- 2H-WSe₂, (Nb_{W}–V_{Se}) defect complex, 2H polytype, at the measured lattice, charge -1, atom: Se with 2 W at 2.50 Å and 1 Nb at 2.54 Å, 2.5 Å from the defect: r2SCAN ΔSCF (remark: such values missed their lab check, which had only other elements) ΔBE(Se 3d) vs. defect-free bulk -0.73 eV, initial-state component of the selenium 3d XPS chemical shift, referenced to the defect-free host -0.73 eV, screening contribution to the Se 3d binding-energy shift with respect to the pristine crystal 0.00 eV
- 4H-SiC, Se_{C} defect, 4H polytype, charge 0, on the C site with 4 Si at 1.88 to 1.90 Å, atom: Se with 4 Si at 2.24 to 2.47 Å, part of the defect: HSE06 ΔSCF on r2SCAN geometries (remark: such values missed their lab check, which had only other elements) ΔEB(Se 3d) relative to Se_C (q = +2) -1.34 eV